CrPd3 in Pm-3m, cubic by HSE06 -> net magnetic moment μ 0.81 μB/atom
AlPtU in P-62m, hexagonal, (10-10)-oriented surface, 11.9 Å film by LDA -> net magnetic moment μ 0.70 μB/atom
CGa2Ti6 in Fm-3m, cubic by PBEsol -> net magnetic moment μ 0.22 μB/atom
Ti3Pd3Ge2Si, (10-10) film, about 11 Å thick (on the ordered crystal's own axes), with Sn for the outermost Ge by PBEsol -> net magnetic moment μ 0.13 μB/atom